First-principles data

compound, space group, case, method, remark, net spin moment of the cell [μB], largest spin moment on one atom [μB]
cuprous aluminum chloride, #82, "substitutional Ge on the Al site, 1 in 5", mTASK, -, 1, 0.170
silver tetracyanoborate, #215, "substitutional Zn on the Ag site, 25% Zn", LDA+U, -, 0.999, 0.046
K2NaInSb2, Cmce, "neutral Sb vacancy (4-fold site), 24-atom cell", r²SCAN+D3(BJ), -, 1, 0.114
germanium disulphide, #122, "substitutional Cu on the Ge site, 1 in 10", mBJ, -, 1, 0.141
NaAlSe2, #122, "substitutional Cl on the Se site, 1 in 16", GGA-PBEsol, "doubtful: the moment doesn't fit the electron count, so bands are partly filled on this k-mesh", 0.750, 0.101
Ba3SiO, Imma, "neutral Ba vacancy (site 1 of 2), 30-atom cell", r²SCAN, "doubtful: the moment doesn't fit the electron count, so bands are partly filled on this k-mesh", 0.994, 0.328
P2WO8, -, "substitutional Si on the P site in a sheet, 1 in 6", r²SCAN, -, 1, 0.627
SrRu2O6, #162, "substitutional F on the O site, 1 in 18", r²SCAN+D3(BJ), -, 5, 1.594